Computed values

| compound | space group | system | theory | remark | result |
|---|---|---|---|---|---|
| Ir-Ga compound Ir3Ga | Cmmm, No. 65 | - | DFT-HSE06 | - | volume 14.0 Å³ per atom |
| CuPbBi | F-43m | - | DFT-HSE06 | - | bulk modulus 57 GPa |
| RbTl3Si2Se6 | P1, No. 1 | - | DFT-HSE06 | doubtful: it includes the strain energy of another functional's geometry | energy of mixing from Tl2SiSe3 and Rb2SiSe3 in the P-1 structure -6.918 meV/atom |
| Cs3NbSeTe3 | R3m | - | PBEsol+DMFT | - | largest lasting moment of a d shell in the paramagnet 0.022 μB; largest instantaneous moment of a d shell 1.698 μB |
| ordered ZrZnAl0.5In1.5 | Fmmm, No. 69 | - | DFT-r2SCAN | - | volume 19.2 Å³ per atom |
| Cd2PbS2Te | Imm2 | on the lattice of Cd2HgS2Te | DFT (LDA) | - | theoretical smallest direct gap 1.145 eV |
| C15 TaV2 | Fd-3m, No. 227 | - | HISS | - | lowest optical phonon at the zone centre (negative if imaginary) -116.1 cm⁻¹ |
| ordered In0.75Ga0.25P0.75As0.25 | Amm2, No. 38 | - | DFT-r2SCAN | - | lattice constant a 4.136 Å; lattice constant b 8.256 Å; lattice constant c 11.70 Å; density 4.836 g/cm³; mean distance to the nearest neighbour 2.472 Å |
| Ti-Nb-Ni-Ga compound TiNbNi8Ga2 | P-1, No. 2 | - | PET-OMat-S (machine-learned potential) | - | volume 12.3 Å³ per atom |
| PbSnSSe | P2/m, No. 10 | ε = -1.5% along [100], all other strain components zero | GAM | - | lowest optical phonon at the zone centre (negative if imaginary) -99.05 cm⁻¹ |
| alpha′-Ag3In | - | +5.4% [110]/[001] shear strain | r2SCAN+rVV10 | - | density of states within about 0.2 eV of the Fermi level 0.283 states/eV per atom; mean Fermi velocity 12.68 10⁵ m/s; shear stress 1.952 GPa |
| ScPt2In | I-4m2 | - | DFT-r2SCAN | - | formation energy -0.96 eV per atom |
| SnCSi | Imm2, No. 44 | - | OFR2 | doubtful: it includes the strain energy of another functional's geometry | formation energy 0.54 eV per atom |
| Rb2Fe3IrAs4 | C222 | - | PET-OMat-S (machine-learned potential) | - | transverse speed of sound in a polycrystal 1.901 km/s; elastic Debye temperature 225.8 K |
| Fr2AuCl5 (francium gold chloride) | P4/mmm, No. 123 | constrained to the Fr2CuCl5 lattice | DFT-r2SCAN | - | density of states within about 0.2 eV of the Fermi level 0.473 states/eV per atom |
| MoMn3Ge2C2 | P3m1, No. 156 | - | SevenNet-l3i5 (machine-learned potential) | - | formation energy -0.08 eV per atom |